crystal, symmetry, case, method, result, experimental value
trigonal WV2Se4Te2, No. 156, NM calculation, rev-vdW-DF2, volume per atom 22 A^3/atom, -
tetragonal Fe6ZnGe, No. 123, -, r2SCAN, density ρ 8.169 g/cm^3; mean distance to the closest neighbouring atom 2.568 angstrom; lattice constant a 3.640 angstrom; c-axis length 7.258 angstrom; Zn-site bond length averaged over the 12 nearest neighbours 2.569 angstrom, -
tetragonal PbCdF4, No. 123, at 20 GPa, HSE06+BSE, binding energy E_bind of the lowest momentum-direct exciton 0.526 eV; photon energy of the first optically allowed exciton resonance 4.853 eV; n at 589 nm including e–h interaction 1.914, -
tetragonal MnFeCu2Te4, No. 111, -, PBEsol, E_f -0.1 eV/atom, -
SrCa3Pt2Pd, R3m, R3m order with 50% unlike pairs, r2SCAN+SOC, calculated energy gap 0.0 eV, -
rutile SnO2, P42/mnm, -, HSE06, lattice constant a 4.755 angstrom; c-axis length 3.188 angstrom; density ρ 6.942 g/cm^3; mean distance to the closest neighbouring atom 2.059 angstrom; minimum first-shell coordination distance d_min of Sn 2.059 angstrom; longest Sn bond length in the first coordination shell 2.060 angstrom, "a = 4.737, c = 3.186 Å (rutile, low temperature), density = 6.95 g/cm³ (cassiterite, single crystal)"
monoclinic Cd5Hg2STe6, No. 8, -, PET-MAD-S 1.6+D3(BJ) (machine-learned potential), volume per atom 33 A^3/atom, -
rhombohedral Sc3In3HfSe8, No. 166, -, r2SCAN, B_0 39 GPa, -
cubic Sr2TiOsO6, No. 225, -, PBEsol, ν_H 0.291; v_L (polycrystal) 6.783 km s⁻¹; polycrystalline transverse sound velocity 3.684 km s⁻¹; elastic Debye temperature θ_D 536.1 K, -
monoclinic Ta2O5, No. 12, -, HSE06+D3(BJ), Hill-averaged shear modulus G_H 59.18 GPa; VRH-averaged elastic modulus E 163.4 GPa; ν_H 0.381; v_L (polycrystal) 6.314 km s⁻¹; polycrystalline transverse sound velocity 2.770 km s⁻¹; elastic Debye temperature θ_D 390.2 K, "Ta2O5 (amorphous): Young's modulus = 140 GPa (500 nm thick deposited film, nanoindentation); Ta2O5 (phase not stated): shear modulus = 58 GPa (effective C44 of textured sputtered film, surface acoustic waves), Poisson's ratio = 0.23 (deposited film), longitudinal speed of sound = 4.8 km/s (textured polycrystalline sputtered film), transverse speed of sound = 2.6 km/s (textured sputtered film, surface acoustic waves)"
AgIrRh4Ni2Al8, Imm2, -, r2SCAN, density of states within about 0.4 eV of the Fermi energy 0.411 states/eV per atom, -
ZrTi4Se10, P-3m1, at 1 GPa, HSE06+D3(BJ), volume per atom 20 A^3/atom, -
tetragonal Fe5CoRh2, No. 139, -2.25% (001) biaxial strain, WC, total magnetic moment per atom 2.2 Bohr magnetons per atom, -
rhombohedral HgGaSbTe, No. 160, -, r2SCAN50, calculated energy gap 2.5 eV, -
cubic Ag7Cu, No. 225, -, LDA, B_0 144 GPa, -
B2 IrAl, -, -0.75% (111) biaxial strain, GW (G0W0 from PBE), density of states within about 0.2 eV of the Fermi energy 0.237 states/eV per atom, -